Computed values

## Sc2IrO6 (P42/mnm), at 300 K
r²SCAN results
cubic force at classical thermal amplitudes (% of harmonic): 15
four-phonon percentage of the total scattering rate of heat-carrying phonons: 4
coherence contribution to lattice thermal conductivity in percent: 3

## AgPN2 (I-42d, #122), T = 600 K
r²SCAN results
cubic force at classical thermal amplitudes (% of harmonic): 19
four-phonon percentage of the total scattering rate of heat-carrying phonons: 26
coherence contribution to lattice thermal conductivity in percent: 8